Calculated properties

At the r²SCAN level, B20 MnSi (P2₁3, #198) shows a main component Vzz of the EFG tensor at Mn of 0.08 ×10²¹ V/m², a ηQ(Mn) of 0.00, a size of the Mn NMR quadrupolar coupling CQ of 0.608 MHz, a highest zero-field quadrupole resonance frequency of the Mn nuclei of 0.182 MHz, a main component Vzz of the EFG tensor at Si of -3.31 ×10²¹ V/m² and a ηQ(Si) of 0.00.